Q: What does PBEsol give for the (001) surface of MoFe2B4 in Immm (6.3 Å film)?
A: The work function is 4.7 eV.

Q: What does PBE give for ZrTiGe2(0 1 0) surface in Amm2, orthorhombic (3.9 Å thick)?
A: The work function is 4.0 eV.